Computed values

We ran HSE12s on a neutral C interstitial in WMo8 (I4/mmm) (27-atom cell) and found that its DOS near E_F (about ±0.4 eV) is 0.494 states/eV per atom.
When Cd incorporated on the In sublattice in tetragonal InSn₃ (I4/mmm) (1 in every 9 substituted) is calculated with HSE06, the DOS near E_F (about ±0.4 eV) is 0.470 states/eV per atom.
We ran r²SCAN on neutral antisite Y on the Ru sublattice in tetragonal YRuPdSi₂ (I4̄m2) (cell size N_atoms = 25) and found that its DOS near E_F (about ±0.4 eV) is 0.347 states/eV per atom.
We ran r²SCAN on Y incorporated on the La sublattice in hexagonal LaNi₂Al₃ (P6/mmm) (1 in every 9 substituted) and found that its DOS near E_F (about ±0.4 eV) is 0.614 states/eV per atom.
We ran HSE06 on a neutral Ga monovacancy (next to 8 Ga and 4 Hf) in tetragonal Hf₂MoGa₅ (I4/mmm) (cell size N_atoms = 32) and found that its DOS near E_F (about ±0.4 eV) is 0.378 states/eV per atom.
When a neutral Ce vacancy in Ce4Rh12Si (Im-3m) (34-atom cell) is calculated with r²SCAN, the DOS near E_F (about ±0.4 eV) is 0.994 states/eV per atom.
When Ge incorporated on the As sublattice in trigonal HfTiAsP (P3̄m1) (1 in every 8 substituted) is calculated with r²SCAN+rVV10, the DOS near E_F (about ±0.4 eV) is 0.345 states/eV per atom.
When trigonal Ba₃FeBi₂O₉ (P3̄m1) is calculated with PBEsol, the DOS near E_F (about ±0.4 eV) is 0.191 states/eV per atom, the spin polarisation near the Fermi level is -43.96 % and the largest local magnetic moment (spin contribution) is 2.649 μ_B.
When Pd incorporated on the Nb sublattice in cubic Nb₃Sn (1 in every 24 substituted) is calculated with SOGGA, the DOS near E_F (about ±0.4 eV) is 0.987 states/eV per atom.
When a neutral Ti vacancy in TiTaO4 (P21/c) (36-atom cell) is calculated with PBEsol, the DOS near E_F (about ±0.4 eV) is 0.383 states/eV per atom, the spin polarisation near the Fermi level is 19.54 %, the net μ_spin per cell is 1.448 μ_B and the largest local magnetic moment (spin contribution) is 0.354 μ_B.
We ran PBEsol on a neutral Al-on-Ti antisite in ScTi2Al4 (I4/mmm) (28-atom cell) and found that its DOS near E_F (about ±0.4 eV) is 0.817 states/eV per atom.
We ran PBEsol on a neutral Cr vacancy (next to 4 Cr and 4 Fe) in Cr2FeAl (F-43m) (32-atom cell) (remark: doubtful) and found that its DOS near E_F (about ±0.4 eV) is 0.924 states/eV per atom, its spin polarisation near the Fermi level is -47.73 %, its net μ_spin per cell is 13.44 μ_B and its largest local magnetic moment (spin contribution) is 1.742 μ_B.